Simulation summary

Q: What does PBE give for Cs3NdTe3 [C2/m] (no spin)?
A: The enthalpy of formation is -1.22 eV per atom.

Task: estimate the r2SCAN+U+rVV10 result for Sc2TeCl4 [#15] (spin polarization neglected).
Answer: enthalpy of formation -2.09 eV per atom